At the AFQMC on cohesion (with the RPA's size correction) level, tetragonal BeSO4 (beryllium sulfate) in I-4 shows an AFQMC cohesive energy of 4.92 eV atom⁻¹ and a fraction of the cohesive energy due to electron correlation of 39 %.

At the AFQMC on cohesion (with the RPA's size correction) level, tetragonal TlAgSe in P4/nmm shows an AFQMC cohesive energy of 2.89 eV atom⁻¹ and a fraction of the cohesive energy due to electron correlation of 57 %.

According to AFQMC on cohesion (with the RPA's size correction), trigonal Li2ZnS2 in P3m1 has an AFQMC cohesive energy of 3.43 eV atom⁻¹ and a fraction of the cohesive energy due to electron correlation of 33 %.

According to AFQMC on cohesion (with the RPA's size correction), monoclinic NaCuF4 in C2/m has an AFQMC cohesive energy of 3.28 eV atom⁻¹ and a fraction of the cohesive energy due to electron correlation of 36 %.

According to AFQMC on cohesion (with the RPA's size correction), tetragonal Cu2IBr in P-4m2 has an AFQMC cohesive energy of 2.91 eV atom⁻¹ and a fraction of the cohesive energy due to electron correlation of 47 %.

According to AFQMC on cohesion (with the RPA's size correction), KCuH2 in Immm has an AFQMC cohesive energy of 2.46 eV atom⁻¹ and a fraction of the cohesive energy due to electron correlation of 43 %.

According to AFQMC on cohesion (with the RPA's size correction), B6P in R-3m has an AFQMC cohesive energy of 5.96 eV atom⁻¹ and a fraction of the cohesive energy due to electron correlation of 27 %.